Calculated properties

| Crystal | Symmetry | System | Method | Surface energy [J/m2] |
|---|---|---|---|---|
| Nb6PdAu | Pm-3 | (110) surface plane | DFT-r2SCAN | 2.56 |
| MgTaAs2 | P63/mmc | (10-13) surface plane | DFT-r2SCAN | 0.99 |
| ScZr3N4 | Pm-3m | (100) surface plane | DFT-r2SCAN | 1.54 |
| Cs4Zr9N12 | P-1 | (001) surface | r2SCAN+rVV10 | 0.07 |